Calculations on an Au–Bi defect pair (Au_Si–Bi_Si) in diamond cubic elemental silicon (No. 227) (charge -1, spin 1/2, about C1 symmetry, nucleus: Au with 3 Si at 2.35 to 2.38 Å and 1 Bi at 2.78 Å, part of the defect, 2.38 Å from the atom with the most spin) with HSE06 (remark: transition-metal guests' couplings missed their lab check; the orbital term is left out, and may be large) yield a smallest-magnitude principal value of the ¹⁹⁷Au hyperfine tensor of -4.60 MHz, a ¹⁹⁷Au principal hyperfine coupling constant of intermediate magnitude of -60.8 MHz, a largest-magnitude principal value of the ¹⁹⁷Au hyperfine tensor of -68.4 MHz and a core-polarization contribution to the isotropic ¹⁹⁷Au hyperfine coupling of -4.73 MHz.